DFT results

Formula, Case, Method, Result
TS of the Si(CH₃)₃ + HCl abstraction channel in the gas-phase reaction of Cl atoms with SiH(CH₃)₃, doublet path, ωB97X-D3(BJ), Si-H distance (breaking bond) 1.77 Å; Si-H Mayer bond order (breaking bond) 0.45; Cl-H distance (forming bond) 1.51 Å; Cl-H Mayer bond order (forming bond) 0.53
the gas-phase oxidative addition Ir(C2H4)(acac) + SiH2Cl2 → IrH(SiHCl2)(C2H4)(acac), acac: acetylacetonate, ωB97X-D3(BJ), "Si-H distance (broken bond, in the product) 2.01 Å; Si-H Mayer bond order (broken bond, in the product) 0.24; Ir-Si distance (new bond in the product) 2.24 Å; Ir-Si Mayer bond order (new bond in the product) 1.04; Ir-H distance (new bond in the product) 1.58 Å; Ir-H Mayer bond order (new bond in the product) 0.74"
homogeneous gas-phase protolytic reaction between SiH₂F₂ and H₂ producing SiH₃F and HF, -, ωB97X-D3(BJ), Si-H distance (new bond in the first product) 1.48 Å; Si-H Mayer bond order (new bond in the first product) 0.95; Hirshfeld charge on the Si in the first product 0.43 e; H-F distance (new bond in the second product) 0.93 Å; H-F Mayer bond order (new bond in the second product) 0.97